{"compound": "KNa₂B₃O₆", "space_group": "P2₁/c, monoclinic", "method": "DFT-r2SCAN", "density [g/cm³]": 2.49, "E_compound − E_competing phases [meV atom⁻¹]": 14, "cohesive energy (E_coh) [eV atom⁻¹]": 5.65}
{"compound": "marcasite-type ruthenium diphosphide", "method": "r2SCAN+rVV10", "density [g/cm³]": 6.23, "E_compound − E_competing phases [meV atom⁻¹]": -78, "cohesive energy (E_coh) [eV atom⁻¹]": 5.30, "expt.": "density = 6.261 g/cm³ (x-ray)"}
{"compound": "LaCoSn₂", "space_group": "Cmcm, orthorhombic", "method": "DFT-PBEsol", "density [g/cm³]": 7.95, "total density of states (TDOS) at EF [per eV per atom]": 0.58}
{"compound": "NaYO2", "space_group": "R-3m", "method": "DFT-PBEsol", "density [g/cm³]": 4.37}
{"compound": "Fe2Ge", "space_group": "Pbcm", "method": "DFT-r2SCAN", "density [g/cm³]": 8.05, "E_compound − E_competing phases [meV atom⁻¹]": 110, "cohesive energy (E_coh) [eV atom⁻¹]": 4.36, "total density of states (TDOS) at EF [per eV per atom]": 0.64}
{"compound": "Au₂TlPb₂Sn", "space_group": "P-4m2, tetragonal", "method": "DFT-PBEsol", "density [g/cm³]": 11.83, "total density of states (TDOS) at EF [per eV per atom]": 0.45}
{"compound": "YOCl", "space_group": "R-3m", "method": "DFT-r2SCAN", "density [g/cm³]": 3.90, "E_compound − E_competing phases [meV atom⁻¹]": -101, "cohesive energy (E_coh) [eV atom⁻¹]": 6.19}
{"compound": "Mg₃SnBr₆Cl₂", "space_group": "P-3m1, trigonal", "method": "r2SCAN+rVV10", "density [g/cm³]": 3.76, "E_compound − E_competing phases [meV atom⁻¹]": 59, "cohesive energy (E_coh) [eV atom⁻¹]": 3.26}
{"compound": "S₄Cl", "space_group": "Imm2, orthorhombic", "method": "r2SCAN+rVV10", "density [g/cm³]": 2.07, "E_compound − E_competing phases [meV atom⁻¹]": 68, "cohesive energy (E_coh) [eV atom⁻¹]": 2.76}
{"compound": "Mg₂Rh₅GaB₂", "space_group": "P4/mbm, tetragonal", "method": "DFT-r2SCAN", "density [g/cm³]": 8.57, "E_compound − E_competing phases [meV atom⁻¹]": -81, "cohesive energy (E_coh) [eV atom⁻¹]": 5.29, "total density of states (TDOS) at EF [per eV per atom]": 0.25}
{"compound": "CsCu₃O₂", "space_group": "P-3m1, trigonal", "method": "DFT-r2SCAN", "density [g/cm³]": 4.68, "E_compound − E_competing phases [meV atom⁻¹]": -13, "cohesive energy (E_coh) [eV atom⁻¹]": 3.83}
{"compound": "MgIrPtAl", "space_group": "F-43m, cubic", "method": "DFT-PBEsol", "density [g/cm³]": 12.87, "total density of states (TDOS) at EF [per eV per atom]": 0.37}
{"compound": "NaI₃O₈", "space_group": "P-42₁m, tetragonal", "method": "DFT-r2SCAN", "density [g/cm³]": 4.30, "cohesive energy (E_coh) [eV atom⁻¹]": 2.72}
{"compound": "AuCu3-type YSn₃", "method": "DFT-PBE", "density [g/cm³]": 7.01, "E_compound − E_competing phases [meV atom⁻¹]": 34, "cohesive energy (E_coh) [eV atom⁻¹]": 3.85, "total density of states (TDOS) at EF [per eV per atom]": 0.63}
{"compound": "tungsten difluoride dioxide (WO₂F₂)", "space_group": "Fmm2, orthorhombic", "method": "r2SCAN+rVV10", "density [g/cm³]": 6.78, "E_compound − E_competing phases [meV atom⁻¹]": -21, "cohesive energy (E_coh) [eV atom⁻¹]": 5.82}
{"compound": "Al₂SnO₅", "space_group": "Cmcm, orthorhombic", "method": "DFT-r2SCAN", "density [g/cm³]": 4.79, "cohesive energy (E_coh) [eV atom⁻¹]": 5.75}
{"compound": "CuCd₂GaTe₄", "space_group": "I-42m, tetragonal", "method": "r2SCAN+rVV10", "density [g/cm³]": 5.89, "E_compound − E_competing phases [meV atom⁻¹]": 24, "cohesive energy (E_coh) [eV atom⁻¹]": 2.87}
{"compound": "AgZnAsO₄", "space_group": "I-4, tetragonal", "method": "DFT-r2SCAN", "density [g/cm³]": 4.86, "E_compound − E_competing phases [meV atom⁻¹]": 12, "cohesive energy (E_coh) [eV atom⁻¹]": 3.88}
{"compound": "Y₃AlBr₃", "space_group": "Pm-3m, cubic", "method": "r2SCAN+rVV10", "density [g/cm³]": 4.52, "E_compound − E_competing phases [meV atom⁻¹]": 43, "cohesive energy (E_coh) [eV atom⁻¹]": 4.39, "total density of states (TDOS) at EF [per eV per atom]": 0.18}
{"compound": "LaIn₂I₅", "space_group": "P2₁/m, monoclinic", "method": "r2SCAN+rVV10", "density [g/cm³]": 5.25, "E_compound − E_competing phases [meV atom⁻¹]": 42, "cohesive energy (E_coh) [eV atom⁻¹]": 3.20}
{"compound": "RbHTe", "space_group": "Pmc2₁, orthorhombic", "method": "r2SCAN+rVV10", "density [g/cm³]": 4.05, "E_compound − E_competing phases [meV atom⁻¹]": 42, "cohesive energy (E_coh) [eV atom⁻¹]": 2.54}
{"compound": "TiMoH₃", "space_group": "Cmme, orthorhombic", "method": "DFT-r2SCAN", "density [g/cm³]": 6.00, "E_compound − E_competing phases [meV atom⁻¹]": 118, "cohesive energy (E_coh) [eV atom⁻¹]": 3.67, "total density of states (TDOS) at EF [per eV per atom]": 0.51}
{"compound": "KBe₄As₃", "space_group": "P4/mmm, tetragonal", "method": "DFT-r2SCAN", "density [g/cm³]": 3.58, "cohesive energy (E_coh) [eV atom⁻¹]": 3.44}
{"compound": "Cs2BiH", "space_group": "Cmcm", "method": "DFT-r2SCAN", "density [g/cm³]": 4.73, "E_compound − E_competing phases [meV atom⁻¹]": -4}
{"compound": "Na5Ba2O", "space_group": "P-3m1", "method": "r2SCAN+rVV10", "density [g/cm³]": 2.31, "E_compound − E_competing phases [meV atom⁻¹]": 77, "cohesive energy (E_coh) [eV atom⁻¹]": 2.26, "total density of states (TDOS) at EF [per eV per atom]": 0.61}
{"compound": "TiVC", "space_group": "R3m, rhombohedral", "method": "DFT-r2SCAN", "density [g/cm³]": 5.10, "E_compound − E_competing phases [meV atom⁻¹]": 106, "cohesive energy (E_coh) [eV atom⁻¹]": 6.25, "total density of states (TDOS) at EF [per eV per atom]": 0.61}
{"compound": "Ni₂Po₂F", "space_group": "R-3m, rhombohedral", "method": "DFT-r2SCAN", "density [g/cm³]": 9.91, "E_compound − E_competing phases [meV atom⁻¹]": 208, "cohesive energy (E_coh) [eV atom⁻¹]": 3.42, "total density of states (TDOS) at EF [per eV per atom]": 0.43}
{"compound": "KNaMg2F6", "space_group": "R3", "method": "DFT-r2SCAN", "density [g/cm³]": 3.08, "E_compound − E_competing phases [meV atom⁻¹]": 24, "cohesive energy (E_coh) [eV atom⁻¹]": 4.58}
{"compound": "NiCr₂Se₂S₂", "space_group": "C2/m, monoclinic", "method": "DFT-r2SCAN", "density [g/cm³]": 4.98, "E_compound − E_competing phases [meV atom⁻¹]": 52, "cohesive energy (E_coh) [eV atom⁻¹]": 3.97}
{"compound": "potassium nitrite (KNO₂)", "space_group": "Cm, monoclinic", "method": "DFT-r2SCAN", "density [g/cm³]": 1.95, "E_compound − E_competing phases [meV atom⁻¹]": 16, "cohesive energy (E_coh) [eV atom⁻¹]": 3.81, "expt.": "density = 1.915 g/cm³ (monoclinic)"}
{"compound": "NpIr₂Si₂", "space_group": "P4/nmm, tetragonal", "method": "DFT-r2SCAN", "density [g/cm³]": 13.32, "E_compound − E_competing phases [meV atom⁻¹]": -115, "cohesive energy (E_coh) [eV atom⁻¹]": 6.62, "total density of states (TDOS) at EF [per eV per atom]": 0.49}
{"compound": "Sr₂CuZnSi₂", "space_group": "P-6m2, hexagonal", "method": "DFT-PBEsol", "density [g/cm³]": 4.42, "total density of states (TDOS) at EF [per eV per atom]": 0.26}